Compound & Symmetry & System & Method & Remark & Shortest Si-Si distance (among the unstrained crystal's neighbours, at the highest stress) [Å] & Longest Si-Si distance (among the unstrained crystal's neighbours, at the highest stress) [Å] & Shortest Si-Te distance (among the unstrained crystal's neighbours, at the highest stress) [Å] & Longest Si-Te distance (among the unstrained crystal's neighbours, at the highest stress) [Å] \\
\hline
Si & Fd-3m & ordered alloy with Te on 1 of 16 Si sites, neutral Si15Te cell of symmetry R3m, in tension along [111], other stresses relaxed & r2SCAN meta-GGA & the cell distorts with no load, and only one orientation of that was followed; a metastable form, as the cell has a lower one with no load & 2.33 & 2.77 & 2.65 & 2.65 \\